Simulation summary

When diffusion of the interstitial H along the (011) twin boundary in MnP-type NiSi is calculated with RPBE (remark: not checked against measurements), the point-defect segregation energy from bulk NiSi (negative if exothermic) is -0.11 eV.